aminated (001) facet of monoclinic HfO2 with bridge sites occupied by NH2 at 3.8 groups/nm² and OH at 3.8 groups/nm², reaction O-H* + MoO2Cl2 → O-MoO2Cl* + HCl at a full inhibitor layer of aniline (bound by aniline + NH2* → C6H6N* + NH3; 3.8 per nm²), less one molecule per cell,, 1.06 nm² supercell by ωB97M-V//r2SCAN+rVV10 (remark: not checked against measurements; the slab has a lower form) -> energy of the separated products relative to the separated reactants -1.05 eV